First-principles data

NbMoSiC in P-6m2, on the lattice of NbMoAlC by DFT (PBEsol) → e-ph resistivity at 300 K (I ∥ ab) 48.37 μΩ-cm, c-axis resistivity due to electron-phonon scattering at 300 K 117.7 μΩ-cm, electron-phonon interaction constant lambda 1.296, average distance an electron travels between collisions at 300 K 1.752 nm
alpha-BeSO4 by DFT (PBEsol) → Voigt–Reuss–Hill shear modulus 33.32 GPa, E_Hill 74.03 GPa, second-order elastic constant C11 80.99 GPa, second-order elastic constant C12 -22.36 GPa, second-order elastic constant C13 24.91 GPa